First-principles data

r2SCAN predicts that BaLaAuO₃ (space group Cmcm) has a density of states effective mass for electrons of 3.0 mₑ, a NC (300 K) of 1.3e+20 per cm³, an energy of the next conduction band above the lowest one of 0.42 eV, an effective mass (holes) of 2.3 mₑ, a hole DOS mass mdh of 6.4 mₑ and an effective density of states in the valence band at 300 K of 4e+20 per cm³.

r2SCAN predicts that Pd2ZrIn (space group Fm-3m) has an average partial charge on palladium by Bader partitioning of -1.00 e, an average partial charge on zirconium by Bader partitioning of 1.71 e and an average partial charge on indium by Bader partitioning of 0.29 e.

HSE06 gives Ra₃SrSe₄ (space group Cmmm) a calculated band gap Eg of 2.96 eV.

r2SCAN gives ordered YSe₀.₈S₀.₂ (space group I4/mmm) an abs. cross section per particle volume (small sphere in water, 400–700 nm) of 53 μm²/μm³ and an abs. cross section per particle volume (small sphere in water, 700–1350 nm) of 4.6 μm²/μm³.

r2SCAN predicts that SrCa3Ge2 (space group Pmc21) has a formation energy per atom of -0.72 eV atom⁻¹.

r2SCAN+rVV10 predicts that N2H4·H2O (space group P3121) has a calculated lowest direct bandgap of 5.14 eV.

r2SCAN gives Y₂NiCu₄Ga₃ (space group P4̄m2) a real relative permittivity (n² − k²) at 633 nm of -11 and an imaginary part of the dielectric function at 633 nm of 11.

r2SCAN predicts that RbSrRu₂O₈ (space group C2/m) has a formation energy per atom of -1.45 eV atom⁻¹.